tetragonal Hf3Te2 [No. 139] | phonons alone in r²SCAN, at 300 K | r2SCAN electron mean free path at 300 K 5.5 nm
orthorhombic LaScSi3 [No. 63] | DFT (r2SCAN) | density 4.40 g/cm³ | decomposition energy ΔE_d (compound minus competing phases) 53 meV per atom | atomisation energy per atom 5.11 eV per atom | density of states at the Fermi level 0.40 per eV per atom
hexagonal Cd2Ho [No. 191] | DFT (r2SCAN) | volume per atom 23.8 A^3/atom
Ta2Al4C5 [R-3m] | DFT (r2SCAN) | transparency bandwidth above the lowest plasmon energy 0.00 eV | hyperbolic bandwidth 0.95 eV | chroma C* 9 | CIE 1976 lightness (L*) 63 | a* 0.00 | colour coordinate b* -8.6
Pr3HfSb5 [P63/mcm] | r²SCAN, from the optical spectrum | Drude plasma frequency 3.24 eV
trigonal BaO2Zn [No. 152] | DFT (r2SCAN) | incompressibility 93 GPa
orthorhombic GeS [No. 62] | r²SCAN+rVV10 | a-axis lattice thermal conductivity at 300 K (r2SCAN, phonon BTE) 1.90 W/(m K) | phonon thermal conductivity along b at 300 K from r²SCAN Boltzmann transport calculations 11.04 W/(m K) | c-axis lattice thermal conductivity at 300 K from the Boltzmann transport equation with r2SCAN 4.25 W/(m K) | mean free path above which phonons carry half of the heat at 300 K (Boltzmann transport, r²SCAN) 24.4 nm | isotropic average of the lattice thermal conductivity tensor at 300 K without isotopic disorder (phonon Boltzmann equation, r2SCAN meta-GGA) 6.04 W/(m K) | four-phonon scattering fraction for heat-carrying modes at 300 K from the Boltzmann transport equation with r2SCAN 8.4 %; vs expt.: thermal conductivity = 2 W/(m K) (single crystal, 298 K, approximate)
tetragonal FePd6Ti(113) surface [No. 123] | r²SCAN+rVV10 | WF 4.74 eV
hexagonal N2SnTi3 [No. 194] | the Boltzmann equation for a metal (on r²SCAN's electron-phonon coupling, with PBEsol's spin-orbit correction) | electron mean free path λ at 300 K (r2SCAN, with any SOC correction) 2.4 nm | ρ_ph(300 K) from r2SCAN with any SOC correction 65.03 uOhm cm | 300 K resistivity of 8-nm-wide square nanowires from r2SCAN, corrected for spin-orbit interaction where applicable 77.1 uOhm cm | Drude scattering time τ at 300 K 5.6 fs | r2SCAN electrical resistivity anisotropy ratio (max/min, including any SOC correction) 1.13 | phonon-limited resistivity at 300 K along the most conductive direction (r2SCAN, with any spin-orbit correction) 62.52 uOhm cm
monoclinic CaGeO5Pb [No. 15] | DFT (r2SCAN) | calculated smallest valence-to-conduction band separation at the same k-point 2.14 eV
Rb2ZnSnTe4 [I-42m] | r²SCAN+rVV10 | maximum directional lattice thermal conductivity at 300 K from the Boltzmann transport equation with r2SCAN 2.02 W/(m K)
trigonal Ba7MoNb4O20 [No. 156] | r²SCAN+rVV10 | formation energy from the elements -3.17 eV per atom
orthorhombic HgHo2Pb3 [No. 38] | r²SCAN, from the optical spectrum | Drude plasma frequency 4.60 eV
hexagonal CaO(10-10) surface [No. 194] | r²SCAN+rVV10 | E_surf 0.95 J/m²; vs expt.: CaO (Fm-3m): mean surface energy = 1.31 J/m² (heat of solution)
Mg2Ir6B [Fm-3m] | DFT (r2SCAN) | volume per atom 13.9 A^3/atom
sillenite-type Bi12GeO20(301) surface | DFT (r2SCAN) | ionisation energy 5.31 eV
tetragonal Ba3Nb2O7 [No. 139] | isotropic Eliashberg theory in r²SCAN | T_c (iso. Eliashberg, r2SCAN, incl. any SOC correction) 0.0 K
Sn3Se4 [Pbam] | DFT (r2SCAN) | volume per atom 30.8 A^3/atom
orthorhombic CdMg2S3 [No. 43] | an optimally tuned hybrid (PBE-based) | tuned short-range Fock exchange fraction α 34.9 % | spatial spread of the Wannier orbital on which the hybrid functional is tuned 2.40 Å²
MgVO2 [R-3m] | r²SCAN+U | magnetization M 0.00 Bohr magnetons per atom
3R-LiS2Ti | r²SCAN+rVV10 | calculated bandgap energy 0.00 eV
tetragonal ordered Sr0.8Ca0.2O(001) surface [No. 87] | DFT (r2SCAN) | ionisation energy 3.80 eV
tetragonal GeIn2Se [No. 122] | r²SCAN+rVV10 | density 5.42 g/cm³ | decomposition energy ΔE_d (compound minus competing phases) 15 meV per atom | atomisation energy per atom 3.33 eV per atom
Ta3Pd2 [R-3m] | r²SCAN+rVV10 | volume per atom 16.6 A^3/atom
monoclinic LiMn2O10P3 [No. 11] | r²SCAN+U | density 3.35 g/cm³ | decomposition energy ΔE_d (compound minus competing phases) -4 meV per atom
orthorhombic Br2Cl2Nb [No. 71] | HSE06+D3 | calculated bandgap energy 2.02 eV
HfAl4C4 [P-3m1] | r²SCAN, from the optical spectrum | Drude plasma frequency 1.82 eV
orthorhombic Ca2Cu6La [No. 74] | DFT (r2SCAN) | hyperbolic bandwidth 0.00 eV | chroma C* 7 | CIE 1976 lightness (L*) 80.7 | a* 0.00 | colour coordinate b* 7 | minimum plasma energy over polarizations 3.33 eV
orthorhombic Bi3OSr6 [No. 36] | r²SCAN+rVV10 | incompressibility 27 GPa
Sr2MnZn2As2O2 [I4/mmm], (105) surface | DFT (r2SCAN) | E_surf 0.69 J/m²
diaspore-type HO2Sc | strained cells' stresses (r²SCAN) | longitudinal (P-wave) modulus fed into AMSET 188 GPa
monoclinic ClMoO4Tm [No. 12] | DFT (r2SCAN) | formation energy from the elements -2.76 eV per atom